Calculated properties

With r2SCAN+SOC, we obtain for Mg$_{3}$Au$_{2}$Ag$_{2}$(11$\bar{2}$0) surface (R$\bar{3}$m, rhombohedral) (film thickness 9.2 Å) (remark: doubtful) a DOS near E$_{F}$ (about ±0.2 eV) of 0.288 states/eV per atom.
With r²SCAN, we obtain for Hf$_{2}$CuGe(001) surface (P2$_{1}$/m, monoclinic) (film thickness 14.0 Å) a DOS near E$_{F}$ (about ±0.2 eV) of 0.725 states/eV per atom.